Computed values

With HSE06, we obtain for trigonal O2 S1 Tb2 (P$\bar{3}$m1, No. 164) (remark: 4f levels left out) a computed minimum vertical gap between the valence and conduction bands of 4.37 eV.
Calculations on NaZnP (P4/nmm) with an optimally tuned hybrid (PBE-based) yield an optimally tuned short-range exact-exchange fraction of 21.5 % and a mean-square spread of the Wannier orbital chosen for optimal tuning of 3.93 Å².
Calculations on monoclinic O3 Rb2 Zn2 (C2/m, No. 12) with r2SCAN yield a magnetic moment per atom of 0.00 μ_B/atom.
Calculations on BaSrOI2 (Ima2) with r2SCAN yield a formation energy of -2.44 eV atom⁻¹.